crystal; case; theory; remark; result
a-InGaZnO₄ (cooling rate 3 K/ps); "Ga atom (bonded to 4 O; 3.77 Å from the defect) at an O vacancy (charge 0; the missing O was bonded to 1 In, 1 Ga and 2 Zn; nearest metals In at 1.5 Å, Ga at 1.8 Å, Zn at 2.2 Å, Zn at 2.7 Å and Ga at 3.5 Å)"; HSE06 on r²SCAN geometries; "such values missed their lab check; a learned potential made the glass; includes a lasting rearrangement of the glass"; gallium-71 quadrupolar coupling C_Q 16.5 MHz
a-InGaZnO (In:Ga:Zn = 1:3:6); Ga atom (bonded to 5 O at 1.87 to 2.06 Å), quenched, defect-free, sample ID 4; r2SCAN; "such values missed their lab check; a learned potential made the glass"; "gallium-71 quadrupolar coupling C_Q 15.4 MHz; asymmetry parameter η of the electric field gradient tensor 0.27"
amorphous Ga₂O₃; "Ga atom (neighbours O at 1.87, 1.89 and 1.90 Å; H at 1.53 Å; nearest metal Ga at 3.04 Å; 1.53 Å from the defect) at interstitial H (charge -1; as H on metal; nearest metals Ga at 1.5 Å, Ga at 3.0 Å, Ga at 3.1 Å, Ga at 3.1 Å and Ga at 3.2 Å)"; r2SCAN; "such values missed their lab check; a learned potential made the glass; usually not the lowest form at this charge"; "gallium-71 quadrupolar coupling C_Q -32.9 MHz; asymmetry parameter η of the electric field gradient tensor 0.10"
a-InGaZnO (In:Ga:Zn = 2:2:1); Ga atom (bonded to 4 O at 1.79 to 1.88 Å), quenched, defect-free, sample ID 5; r²SCAN with semicore states; "such values missed their lab check; a learned potential made the glass; the sign means little, as η is near 1"; gallium-71 quadrupolar coupling C_Q -19.4 MHz
amorphous In-Ga-Zn oxide (In:Ga:Zn = 4:1:1); Ga atom (bonded to 5 O at 1.85 to 2.13 Å), defect-free, quenched sample 4; LAK on r²SCAN geometries; "such values missed their lab check; a learned potential made the glass; the sign means little, as η is near 1"; gallium-71 quadrupolar coupling C_Q 13.6 MHz
a-InGaZnO (In:Ga:Zn = 1:2:1); "Ga atom (bonded to 5 O; 2.92 Å from the defect) at interstitial H (charge -1; as H on metal; nearest metals Zn at 1.7 Å, Ga at 1.9 Å, Zn at 2.6 Å, Ga at 2.9 Å and In at 3.0 Å)"; LAK on r²SCAN geometries; "such values missed their lab check; a learned potential made the glass; usually not the lowest form at this charge; includes a lasting rearrangement of the glass"; gallium-71 quadrupolar coupling C_Q 15.3 MHz
gallium zinc oxide (amorphous, 5 Ga per 1 Zn); "Ga atom (bonded to 5 O; 3.53 Å from the defect) at an O vacancy holding one H (charge -1; as H on metal; the missing O was bonded to 3 Ga; nearest metals Ga at 1.3 Å, Ga at 2.0 Å, Ga at 2.4 Å, Ga at 3.0 Å and Ga at 3.5 Å)"; LAK on r²SCAN geometries; "such values missed their lab check; a learned potential made the glass; metals trap two of the electrons, and in HSE06 such forms are almost never as stable as charge +1"; gallium-71 quadrupolar coupling C_Q 11.8 MHz
a-InGaZnO (In:Ga:Zn = 1:3:2); "Ga atom (bonded to 4 O; 3.70 Å from the defect) at an O vacancy holding one H (charge +1; as H on metal; the missing O was bonded to 2 In, 1 Ga and 1 Zn; nearest metals In at 2.1 Å, In at 2.2 Å, Ga at 2.2 Å, Zn at 2.6 Å and Zn at 3.6 Å)"; r2SCAN; "such values missed their lab check; a learned potential made the glass"; "gallium-71 quadrupolar coupling C_Q 9.7 MHz; asymmetry parameter η of the electric field gradient tensor 0.21"